Calculated properties

Within r2SCAN, orthorhombic Bi$_2$PaMoO$_8$ (space group Cmmm) is found to have an electric field gradient (EFG) V$_{zz}$ at bismuth nuclei of -19.9 ×10²¹ V/m², a η$_Q$(Bi) of 0.13, a magnitude of e²qQ/h at the Bi site of 203 MHz, a Bi NQR frequency ν$_{NQR}$ (highest line) of 33.7 MHz, an electric field gradient (EFG) V$_{zz}$ at molybdenum nuclei of -20.6 ×10²¹ V/m² and a η$_Q$(Mo) of 0.23.
Ba2CoF6 (space group I4/mmm) was studied in r²SCAN+U, where its electric field gradient (EFG) V$_{zz}$ at barium nuclei equals 1.42 ×10²¹ V/m², its η$_Q$(Ba) equals 0.01, its magnitude of e²qQ/h at the Ba site equals 8.13 MHz, its Ba NQR frequency ν$_{NQR}$ (highest line) equals 4.06 MHz, its electric field gradient (EFG) V$_{zz}$ at cobalt nuclei equals 9.78 ×10²¹ V/m² and its η$_Q$(Co) equals 0.44.
orthorhombic BaMnO(BO$_3$) (space group Pnma) was studied in r²SCAN+U, where its electric field gradient (EFG) V$_{zz}$ at barium nuclei equals 16.9 ×10²¹ V/m², its η$_Q$(Ba) equals 0.82, its magnitude of e²qQ/h at the Ba site equals 96.4 MHz, its Ba NQR frequency ν$_{NQR}$ (highest line) equals 53.3 MHz, its electric field gradient (EFG) V$_{zz}$ at manganese nuclei equals -4.71 ×10²¹ V/m² and its η$_Q$(Mn) equals 0.84.
orthorhombic CsGdZnTeSe2 (space group Cmcm) was studied in r²SCAN+rVV10, where its electric field gradient (EFG) V$_{zz}$ at tellurium nuclei equals -14.2 ×10²¹ V/m², its η$_Q$(Te) equals 0.88, its electric field gradient (EFG) V$_{zz}$ at selenium nuclei equals 16.3 ×10²¹ V/m² and its η$_Q$(Se) equals 0.10.
Within r2SCAN, tetragonal Mg$_2$NiRh (space group P4/mmm) is found to have an electric field gradient (EFG) V$_{zz}$ at magnesium nuclei of 0.67 ×10²¹ V/m², a η$_Q$(Mg) of 0.68, a magnitude of e²qQ/h at the Mg site of 3.24 MHz, a Mg NQR frequency ν$_{NQR}$ (highest line) of 0.903 MHz, an electric field gradient (EFG) V$_{zz}$ at nickel nuclei of 0.99 ×10²¹ V/m² and a η$_Q$(Ni) of 0.00.
Within r2SCAN, orthorhombic Ba$_2$Ag$_5$Au$_3$ (space group Ibam) is found to have an electric field gradient (EFG) V$_{zz}$ at barium nuclei of 2.18 ×10²¹ V/m², a η$_Q$(Ba) of 0.25, a magnitude of e²qQ/h at the Ba site of 12.5 MHz and a Ba NQR frequency ν$_{NQR}$ (highest line) of 6.29 MHz.
Within r2SCAN, cubic Sc$_{12}$Ni$_6$In (space group Im$\bar{3}$) is found to have an electric field gradient (EFG) V$_{zz}$ at scandium nuclei of -1.42 ×10²¹ V/m², a η$_Q$(Sc) of 0.84, a magnitude of e²qQ/h at the Sc site of 7.56 MHz, a Sc NQR frequency ν$_{NQR}$ (highest line) of 1.50 MHz, an electric field gradient (EFG) V$_{zz}$ at nickel nuclei of -7.06 ×10²¹ V/m² and a η$_Q$(Ni) of 0.75.
orthorhombic La$_3$MgN (space group Pmmm) was studied in r²SCAN+rVV10, where its electric field gradient (EFG) V$_{zz}$ at magnesium nuclei equals 1.26 ×10²¹ V/m², its η$_Q$(Mg) equals 0.63, its magnitude of e²qQ/h at the Mg site equals 6.04 MHz, its Mg NQR frequency ν$_{NQR}$ (highest line) equals 1.70 MHz, its electric field gradient (EFG) V$_{zz}$ at nitrogen nuclei equals -1.08 ×10²¹ V/m² and its η$_Q$(N) equals 0.86.
tetragonal UNi$_2$Si$_2$ (space group I4/mmm) was studied in r2SCAN, where its electric field gradient (EFG) V$_{zz}$ at nickel nuclei equals 0.67 ×10²¹ V/m², its η$_Q$(Ni) equals 0.00, its magnitude of e²qQ/h at the Ni site equals 2.62 MHz, its Ni NQR frequency ν$_{NQR}$ (highest line) equals 1.31 MHz, its electric field gradient (EFG) V$_{zz}$ at silicon nuclei equals 2.39 ×10²¹ V/m² and its η$_Q$(Si) equals 0.00.
NbCoIr (space group P63/mmc) was studied in r2SCAN, where its electric field gradient (EFG) V$_{zz}$ at niobium nuclei equals 4.75 ×10²¹ V/m², its η$_Q$(Nb) equals 0.00, its magnitude of e²qQ/h at the Nb site equals 36.8 MHz, its Nb NQR frequency ν$_{NQR}$ (highest line) equals 6.13 MHz, its electric field gradient (EFG) V$_{zz}$ at cobalt nuclei equals 6.26 ×10²¹ V/m² and its η$_Q$(Co) equals 0.00.
NH4PbI3 (space group Pnma) was studied in r²SCAN+rVV10, where its electric field gradient (EFG) V$_{zz}$ at nitrogen nuclei equals -0.143 ×10²¹ V/m², its η$_Q$(N) equals 0.81, its magnitude of e²qQ/h at the N site equals 0.071 MHz, its N NQR frequency ν$_{NQR}$ (highest line) equals 0.067 MHz, its electric field gradient (EFG) V$_{zz}$ at lead nuclei equals -6.44 ×10²¹ V/m² and its η$_Q$(Pb) equals 0.69.
orthorhombic PdCu$_5$Zn$_6$ (space group Cmmm) was studied in r2SCAN, where its electric field gradient (EFG) V$_{zz}$ at palladium nuclei equals 1.71 ×10²¹ V/m², its η$_Q$(Pd) equals 0.76, its magnitude of e²qQ/h at the Pd site equals 27.3 MHz and its Pd NQR frequency ν$_{NQR}$ (highest line) equals 7.52 MHz.
triclinic BeSc$_6$Br$_{10}$ (space group P$\bar{1}$) was studied in r²SCAN+rVV10, where its electric field gradient (EFG) V$_{zz}$ at beryllium nuclei equals -0.034 ×10²¹ V/m², its η$_Q$(Be) equals 0.63, its magnitude of e²qQ/h at the Be site equals 0.044 MHz and its Be NQR frequency ν$_{NQR}$ (highest line) equals 0.023 MHz.
Within r2SCAN, VGa3 (space group I4/mmm) is found to have an electric field gradient (EFG) V$_{zz}$ at vanadium nuclei of -3.55 ×10²¹ V/m², a η$_Q$(V) of 0.00, a magnitude of e²qQ/h at the V site of 4.46 MHz and a V NQR frequency ν$_{NQR}$ (highest line) of 0.956 MHz.
Tl2MnBr3F (space group Immm) was studied in r²SCAN+U+rVV10, where its electric field gradient (EFG) V$_{zz}$ at thallium nuclei equals 2.33 ×10²¹ V/m², its η$_Q$(Tl) equals 0.41, its electric field gradient (EFG) V$_{zz}$ at manganese nuclei equals -6.78 ×10²¹ V/m², its η$_Q$(Mn) equals 0.13, its magnitude of e²qQ/h at the Mn site equals 54.1 MHz and its Mn NQR frequency ν$_{NQR}$ (highest line) equals 16.2 MHz.
orthorhombic Eu$_2$TiSbO$_7$ (space group Ima2) was studied in r2SCAN, where its electric field gradient (EFG) V$_{zz}$ at titanium nuclei equals -2.35 ×10²¹ V/m², its η$_Q$(Ti) equals 0.46, its magnitude of e²qQ/h at the Ti site equals 14.0 MHz, its Ti NQR frequency ν$_{NQR}$ (highest line) equals 2.94 MHz, its electric field gradient (EFG) V$_{zz}$ at antimony nuclei equals 7.27 ×10²¹ V/m² and its η$_Q$(Sb) equals 0.20.
tetragonal Ti$_4$RuCu (space group P4/mmm) was studied in r2SCAN, where its electric field gradient (EFG) V$_{zz}$ at ruthenium nuclei equals 2.00 ×10²¹ V/m², its η$_Q$(Ru) equals 0.00, its magnitude of e²qQ/h at the Ru site equals 22.2 MHz, its Ru NQR frequency ν$_{NQR}$ (highest line) equals 6.66 MHz, its electric field gradient (EFG) V$_{zz}$ at copper nuclei equals -4.47 ×10²¹ V/m² and its η$_Q$(Cu) equals 0.00.
Within r²SCAN+rVV10, monoclinic AuGeSb (space group C2) is found to have an electric field gradient (EFG) V$_{zz}$ at germanium nuclei of 6.52 ×10²¹ V/m², a η$_Q$(Ge) of 0.23, a magnitude of e²qQ/h at the Ge site of 30.9 MHz, a Ge NQR frequency ν$_{NQR}$ (highest line) of 5.13 MHz, an electric field gradient (EFG) V$_{zz}$ at antimony nuclei of 11.4 ×10²¹ V/m² and a η$_Q$(Sb) of 0.32.
CaMnF5 (space group C2/c) was studied in r²SCAN+U, where its electric field gradient (EFG) V$_{zz}$ at calcium nuclei equals 1.08 ×10²¹ V/m², its η$_Q$(Ca) equals 0.88, its magnitude of e²qQ/h at the Ca site equals 1.07 MHz, its Ca NQR frequency ν$_{NQR}$ (highest line) equals 0.209 MHz, its electric field gradient (EFG) V$_{zz}$ at manganese nuclei equals -6.86 ×10²¹ V/m² and its η$_Q$(Mn) equals 0.72.
Within r2SCAN, tetragonal BaPt$_2$Ga$_2$ (space group P4/nmm) is found to have an electric field gradient (EFG) V$_{zz}$ at barium nuclei of -0.84 ×10²¹ V/m², a η$_Q$(Ba) of 0.00, a magnitude of e²qQ/h at the Ba site of 4.81 MHz and a Ba NQR frequency ν$_{NQR}$ (highest line) of 2.40 MHz.
TiIrPd (space group Cmcm) was studied in r2SCAN, where its electric field gradient (EFG) V$_{zz}$ at titanium nuclei equals 1.36 ×10²¹ V/m², its η$_Q$(Ti) equals 0.63, its magnitude of e²qQ/h at the Ti site equals 8.14 MHz, its Ti NQR frequency ν$_{NQR}$ (highest line) equals 1.67 MHz, its electric field gradient (EFG) V$_{zz}$ at palladium nuclei equals 2.67 ×10²¹ V/m² and its η$_Q$(Pd) equals 0.65.
orthorhombic YMg$_4$Ru (space group Cmmm) was studied in r2SCAN, where its electric field gradient (EFG) V$_{zz}$ at ruthenium nuclei equals 3.12 ×10²¹ V/m², its η$_Q$(Ru) equals 0.92, its magnitude of e²qQ/h at the Ru site equals 34.7 MHz and its Ru NQR frequency ν$_{NQR}$ (highest line) equals 9.30 MHz.
VWCr (space group Cmcm) was studied in r2SCAN, where its electric field gradient (EFG) V$_{zz}$ at vanadium nuclei equals -0.48 ×10²¹ V/m², its η$_Q$(V) equals 0.42, its magnitude of e²qQ/h at the V site equals 0.607 MHz, its V NQR frequency ν$_{NQR}$ (highest line) equals 0.128 MHz, its electric field gradient (EFG) V$_{zz}$ at tungsten nuclei equals -3.33 ×10²¹ V/m² and its η$_Q$(W) equals 0.45.
Within r2SCAN, monoclinic Li$_2$SrGeO$_2$S$_2$ (space group C2) is found to have an electric field gradient (EFG) V$_{zz}$ at oxygen nuclei of 8.89 ×10²¹ V/m², a η$_Q$(O) of 0.16, a magnitude of e²qQ/h at the O site of 5.50 MHz, an O NQR frequency ν$_{NQR}$ (highest line) of 1.64 MHz, an electric field gradient (EFG) V$_{zz}$ at sulfur nuclei of 13.0 ×10²¹ V/m² and a η$_Q$(S) of 0.15.
Within r2SCAN, cubic Sc$_4$NiPd (space group F$\bar{4}$3m) is found to have an electric field gradient (EFG) V$_{zz}$ at nickel nuclei of 5.67 ×10²¹ V/m², a η$_Q$(Ni) of 0.00, a magnitude of e²qQ/h at the Ni site of 22.2 MHz, a Ni NQR frequency ν$_{NQR}$ (highest line) of 11.1 MHz, an electric field gradient (EFG) V$_{zz}$ at palladium nuclei of 1.15 ×10²¹ V/m² and a η$_Q$(Pd) of 0.00.
tetragonal Pr$_2$NiO$_4$ (space group I4/mmm) was studied in r²SCAN+U, where its electric field gradient (EFG) V$_{zz}$ at nickel nuclei equals 11.3 ×10²¹ V/m², its η$_Q$(Ni) equals 0.00, its magnitude of e²qQ/h at the Ni site equals 44.2 MHz and its Ni NQR frequency ν$_{NQR}$ (highest line) equals 22.1 MHz.
Within r2SCAN, tetragonal Sr$_2$Zn$_3$InGa$_4$ (space group P$\bar{4}$m2) is found to have an electric field gradient (EFG) V$_{zz}$ at strontium nuclei of 2.59 ×10²¹ V/m², a η$_Q$(Sr) of 0.33, a magnitude of e²qQ/h at the Sr site of 19.1 MHz, a Sr NQR frequency ν$_{NQR}$ (highest line) of 3.15 MHz, an electric field gradient (EFG) V$_{zz}$ at indium nuclei of -6.94 ×10²¹ V/m² and a η$_Q$(In) of 0.00.
Within r2SCAN, monoclinic Pt$_3$Bi$_2$Sb$_2$ (space group P2$_1$/c) is found to have an electric field gradient (EFG) V$_{zz}$ at bismuth nuclei of -18.6 ×10²¹ V/m², a η$_Q$(Bi) of 0.36, a magnitude of e²qQ/h at the Bi site of 189 MHz, a Bi NQR frequency ν$_{NQR}$ (highest line) of 31.2 MHz, an electric field gradient (EFG) V$_{zz}$ at antimony nuclei of 12.0 ×10²¹ V/m² and a η$_Q$(Sb) of 0.42.
orthorhombic WMoCo$_6$ (space group Pmm2) was studied in r2SCAN, where its electric field gradient (EFG) V$_{zz}$ at tungsten nuclei equals -4.19 ×10²¹ V/m², its η$_Q$(W) equals 0.44, its electric field gradient (EFG) V$_{zz}$ at molybdenum nuclei equals -2.13 ×10²¹ V/m², its η$_Q$(Mo) equals 0.55, its magnitude of e²qQ/h at the Mo site equals 1.13 MHz and its Mo NQR frequency ν$_{NQR}$ (highest line) equals 0.323 MHz.
Within r²SCAN+U, monoclinic CuIrAsO$_6$ (space group C2/c) is found to have an electric field gradient (EFG) V$_{zz}$ at copper nuclei of -20.8 ×10²¹ V/m², a η$_Q$(Cu) of 0.16, a magnitude of e²qQ/h at the Cu site of 110 MHz, a Cu NQR frequency ν$_{NQR}$ (highest line) of 55.5 MHz, an electric field gradient (EFG) V$_{zz}$ at arsenic nuclei of 3.12 ×10²¹ V/m² and a η$_Q$(As) of 0.17.
Within r2SCAN, tetragonal MgHfCoRh (space group P4mm) is found to have an electric field gradient (EFG) V$_{zz}$ at magnesium nuclei of -0.03 ×10²¹ V/m², an electric field gradient (EFG) V$_{zz}$ at hafnium nuclei of 6.70 ×10²¹ V/m², a η$_Q$(Hf) of 0.00, a magnitude of e²qQ/h at the Hf site of 546 MHz, a Hf NQR frequency ν$_{NQR}$ (highest line) of 117 MHz and an electric field gradient (EFG) V$_{zz}$ at cobalt nuclei of -1.26 ×10²¹ V/m².
triclinic C$_{18}$H$_8$BrCl$_2$F$_3$N$_4$ (space group P$\bar{1}$) was studied in r²SCAN+rVV10, where its electric field gradient (EFG) V$_{zz}$ at bromine nuclei equals 73.2 ×10²¹ V/m², its η$_Q$(Br) equals 0.15, its magnitude of e²qQ/h at the Br site equals 547 MHz and its Br NQR frequency ν$_{NQR}$ (highest line) equals 274 MHz.